Simulation summary

* (11-20) CuPt-ordered In0.5Ga0.5As surface [R3m], 6.2 Å thick layer: PET-OMat-S (machine-learned potential) surface energy 0.5 J/m2
* L21 TiNi2In, hafnium-on-titanium substitution (Hf_Ti), doped with 25% hafnium: r2SCAN lattice constant a 6.112 Å, mean distance from the doped site to its 8 nearest neighbours 2.698 Å, change in volume per atom 2.021 %
* ordered FeTe0.5Se0.5 [R-3m]: PET-OMat-S (machine-learned potential) volume 16 Å³/atom
* xenotime YPO4 [I41/amd], neutral P vacancy, 36-atom cell: PBEsol net spin moment of the cell 5 μB, largest spin moment on one atom 1.198 μB
* roquesite (CuInS2), (110) face, 5.9 Å thick layer: PBEsol calculated band gap 0.9 eV [observed: bulk CuInS2 (chalcopyrite, I-42d): band gap 1.54 eV]
* ZnTe [I-4m2], neutral zinc vacancy (V_Zn), -1.2% biaxial strain in the (001) plane, 32-atom supercell: PBE (remark: doubtful) net spin moment of the cell 0.495 μB, largest spin moment on one atom 0.039 μB
* β-SbO2 [C2/c], selenium-on-antimony substitution (Se_Sb) (4-fold site), substitution level 1/12: PBE (remark: doubtful: it includes the strain energy of another functional's geometry) substitution energy 3.1 eV
* (11-20) CoCu surface [P-6m2], 6.1 Å thick layer: PBE work function 3.9 eV
* (0001) corundum-type In2O3 surface [R-3c], 12.1 Å thick layer: HSE06@PBE electron affinity 4.9 eV [observed: In2O3 (Ia-3): electron affinity 4.5 eV]
* (11-20) In2NP surface [R3m], 7.6 Å thick layer: PBEsol surface energy 0.6 J/m2
* TiAl [P4/nmm], (100) surface, 7.0 Å film: PBEsol work function 3.6 eV
* Co3Pd [P-6m2], platinum-on-palladium substitution (Pt_Pd), doped with 25% platinum: PBEsol lattice constant a 2.572 Å, lattice constant c 8.138 Å, mean distance from the doped site to its 12 nearest neighbours 2.596 Å, change in volume per atom 0.594 %
* ordered Sn1.5Ge0.5C [P3m1], nitrogen-on-carbon substitution (N_C) (site 2 of 2), doped with 25% nitrogen: LDA density of states within about 0.4 eV of the Fermi level 0.251 states/eV per atom
* ordered WS0.5Se1.5 [P3m1], nitrogen-on-selenium substitution (N_Se) (site 2 of 3), substitution level 1/12: rev-vdW-DF2 substitution energy 0.9 eV
* B20 CoSi, zinc-on-silicon substitution (Zn_Si), substitution level 1/16: PBE (remark: doubtful: the moment doesn't fit the electron count, so bands are partly filled on this k-mesh) net spin moment of the cell 1.463 μB, largest spin moment on one atom 0.149 μB
* TaB2, film, in (11-20) orientation,, about 9 Å thick, with manganese in place of the outermost tantalum: PBEsol mean distance to the nearest neighbour 1.941 Å, height between the outermost atoms 7.651 Å, distance from a replaced site to the nearest atom of the rest of the film 2.232 Å